| formula | space group | functional | result |
|---|---|---|---|
| LaMg₂ScO₅ | P2₁/c | r²SCAN | cell volume per atom 11.7 A^3/atom |
| sodium tellurite (100) | P2₁/c | r²SCAN | surface energy σ 0.24 J m-2 |